Calculated properties

When NiSi-on-NiSi(111) ALD (thermal, Ni/Si-terminated starting surface, Ni(tmeda)Cl2 → Si2Cl6 → H2) (doses: 10 Pa for 2 s then 100 Pa for 10 s then 100 Pa for 10 s, with 5 s purges, tmeda: tetramethylethylenediamine) is calculated with a mean-field microkinetic model on RPBE//rev-vdW-DF2 (worse than guessing on published processes) (remark: this model missed its lab check; growth from the precursor alone may be false; the model has no sink for the precursor's carbon, so any that stays limits growth; some by-products' volatility is assumed; the precursor may be bound too weakly, as this method favours another spin; no growth of NiSi; that may be false, as this functional puts deposition too far uphill), the net Ni growth per cycle (300 °C) is 0.0059 atoms/nm², the net Si growth per cycle (300 °C) is 0.00 atoms/nm², the net Ni growth per cycle (400 °C) is 0.039 atoms/nm² and the net Si growth per cycle (400 °C) is 0.00 atoms/nm².
When three-step thermal ALD of Ni on the Ni(111) surface with sequential NiCl2, NH3 and H2 exposures (doses: 10 Pa for 2 s then 100 Pa for 10 s then 100 Pa for 10 s, with 5 s purges) is calculated with a mean-field microkinetic model on r2SCAN+rVV10//rev-vdW-DF2 (worse than guessing on published processes) (remark: this model missed its lab check; depends on steps whose barriers are unknown; growth may be false or begin too cold, as the functionals may put it too far downhill; no growth of Ni, with solid NiCl2 favoured), the net Ni growth per cycle (100 °C) is 0.00 atoms/nm².